- trigonal CdY₂Se₄ in P3m1, P3m1 order with 50% unlike pairs: DFT-PBEsol volume per atom 33 Å³ per atom
- Al4B4N4As3P in P-6m2, +4.5% biaxial strain in the (0001) plane: r2SCAN+D3(BJ)-ATM volume per atom 17 Å³ per atom